DFT results

r²SCAN predicts that SrIr2 [Fd-3m, cubic] has a formation energy of -0.3 eV/atom.